HISS predicts that Co5Ni3Si4 (Pm) has a density of states within about 0.4 eV of the Fermi energy of 0.345 states/eV per atom. r2SCAN predicts that the Si_{Ga} defect in GaCo2Cr (Fm-3m) (1 in 8) (remark: doubtful: the average over energy may be far from the value at the Fermi level itself, and can even change the other way) has a density of states within about 0.4 eV of the Fermi energy of 0.728 states/eV per atom. BEEF-vdW predicts that Ba2NiP (R3m) has a density of states within about 0.4 eV of the Fermi energy of 0.653 states/eV per atom. LDA predicts that the neutral V_{Si} defect in ordered Ni2Ge0.5Si0.5 (P4mm) (24-atom cell) has a density of states within about 0.4 eV of the Fermi energy of 0.613 states/eV per atom.